{"formula": "trigonal SrLaPt₂P₂", "sg": "P3̄m1", "xc": "r2SCAN meta-GGA", "bulk modulus B0 [GPa]": 104}
{"formula": "orthorhombic BaLaAuS₃", "sg": "Pnma", "xc": "r2SCAN+rVV10", "bulk modulus B0 [GPa]": 54}